When YCoCl6 (R3) is calculated with r²SCAN+rVV10, the net magnetic moment is 0.0 μB/atom.
We ran HSE06 on Na2AuAs (Cmcm) and found that its net magnetic moment is 0.0 μB/atom.
When KH2F3 (P3121) is calculated with r²SCAN+rVV10, the net magnetic moment is 0.0 μB/atom.
When HoBi4Sb12 (R-3m) is calculated with r2SCAN (remark: 4f moments left out), the net magnetic moment is 0.0 μB/atom.
When Ni2Be2As (P-3m1) is calculated with PBE, the net magnetic moment is 0.0 μB/atom.
When Ag2GaBS4 (I-4) is calculated with r²SCANh, the net magnetic moment is 0.0 μB/atom.
We ran r2SCAN on thallium metaborate (R32) and found that its net magnetic moment is 0.0 μB/atom.
When Nd2FeAlO6 (P2_1/c) is calculated with r²SCAN+U (remark: 4f moments left out), the net magnetic moment is 0.0 μB/atom.
We ran vdW-DF3-opt2 on ZnSiTe3 (C222) and found that its net magnetic moment is 0.0 μB/atom.
We ran r2SCAN on CsCuO (I4/mmm) and found that its net magnetic moment is 0.0 μB/atom.
When Sr2PI (R-3m) is calculated with r2SCAN, the net magnetic moment is 0.0 μB/atom.
When rhombohedral lanthanum oxyfluoride is calculated with HSE06+D3, the net magnetic moment is 0.0 μB/atom.
When Li8Sn (R-3) is calculated with r2SCAN, the net magnetic moment is 0.2 μB/atom.
We ran r2SCAN on RbNaRuO3 (Cmcm) and found that its net magnetic moment is 0.0 μB/atom.
We ran PBE on lead iodide (Fd-3m) and found that its net magnetic moment is 0.0 μB/atom.
When Mn6FeGaSi2 (I4/m) is calculated with r2SCAN, the net magnetic moment is 0.4 μB/atom.